Calculated properties

formula; case; method; remark; QCC C_Q for Zn-67 [MHz]; electric field gradient asymmetry parameter
amorphous phase of InGaZnO4 (3 K/ps quench); "Zn atom (neighbours O at 2.01, 2.02, 2.36 and 2.50 Å; H at 1.53 Å; nearest metal Ga at 2.80 Å; 1.53 Å from the defect) at an O vacancy holding two H (charge 0; as two H on metals; the missing O was bonded to 2 In and 1 Ga; nearest metals Ga at 1.9 Å, In at 2.0 Å, In at 2.5 Å, Zn at 3.1 Å and Ga at 3.4 Å)"; HSE06 on r2SCAN geometries; "such values missed their lab check; a learned potential made the glass"; -42.3; 0.49